First-principles data

YScPdAg (F-43m) | r2SCAN meta-GGA | reflectance (450 nm) 21 % | reflectance (550 nm) 52 % | reflectance (633 nm) 55 % | reflectance (650 nm) 55 %
monoclinic C5H7N3O2 (No. 14) | r2SCAN+rVV10 | energy of formation -0.2 eV per atom
tetragonal CuIn2Se4 (No. 82) | r2SCAN+rVV10 | permittivity at 633 nm (ε1) 5.4 | permittivity at 633 nm (ε2) 0.93
monoclinic KCrAs2OSe6 (No. 5) | HSE06 hybrid DFT | theoretical band gap 1.9 eV
monoclinic K3Pm2YSe6 (No. 12) | r2SCAN+rVV10 | volume 30 Å³ per atom
monoclinic FrMn(SeO4)2 (No. 12) | r2SCAN+U | energy above hull 0.0 meV/atom | density 4.44 g/cm³ | formation energy with spin-orbit coupling -1.283 eV/atom
Sc3ZnO (P63/m) | r2SCAN meta-GGA | sunlight absorbed by an opaque piece 50 % | daylight through a 10 nm film 29 % | width of hyperbolic range 0.00 eV | mean interband ε2 from 800 to 2500 nm 29
monoclinic CsMgMnBr5 (No. 15) | r2SCAN+U+rVV10 | mean Bader charge (Cs) 0.85 e | mean Bader charge (Mg) 1.72 e | mean Bader charge (Mn) 1.32 e | mean Bader charge (Br) -0.78 e
trigonal NaScVBr6 (No. 163) | r2SCAN+U+rVV10 | theoretical least direct gap 2.19 eV
orthorhombic GaTi2V2S8 (No. 44) | r2SCAN meta-GGA | shear modulus 41.1 GPa | Young's modulus 103 GPa | Poisson ratio 0.26 | density 3.56 g/cm³ | hydrostatic bulk modulus 70.6 GPa | universal anisotropy index 0.15
(H3O)C2O2Cl3·5H2O (P-1) | r2SCAN+rVV10 | electron density of states mass 15 m_e | effective density of conduction states at 300 K 1.5e+21 per cm³ | distance to the next conduction band 0.21 eV | hole mass 27 m_e | hole density of states mass 15 m_e | effective density of valence states at 300 K 1.5e+21 per cm³
orthorhombic Cd2Nb2O7 (No. 46) | r2SCAN meta-GGA | gap slope with pressure 10.9 meV/GPa | theoretical gap slope with log volume -1.56 eV | hydrostatic bulk modulus 143 GPa
ordered spinel Li2NiGe3O8 | r2SCAN+U shifted to the HSE06 gap | refractive index at long wavelengths 1.82 | electronic permittivity 3.32 | refractive index at 589 nm 1.84 | Abbe number 54 | onset of direct absorption at 1 per μm 6.05 eV | theoretical onset above band gap 1.19 eV
orthorhombic Hf3TiC4 (No. 65) | r2SCAN meta-GGA | reflectance (450 nm) 40 % | reflectance (550 nm) 43 % | reflectance (633 nm) 45 % | reflectance (650 nm) 46 %
NiRh6Pt (P4/mmm) | r2SCAN meta-GGA | mean Bader basin volume (Ni) 10.4 Å³ | mean Bader basin volume (Rh) 13.9 Å³ | mean Bader basin volume (Pt) 15.7 Å³
Sr2AuSn6 (Amm2) | r2SCAN meta-GGA | width of hyperbolic range 0.00 eV | mean interband ε2 from 800 to 2500 nm 33